compound, space group, case, theory, lattice parameter a [Å], lattice parameter c [Å], average nearest-neighbor distance at the 3-coordinate dopant site [Å], relative change in mean atomic volume [%]
CoAg, P-3m1, "Fe substituting for Co (3-fold site), 25% Fe", r²SCAN, 2.734, 18.00, 2.357, 1.876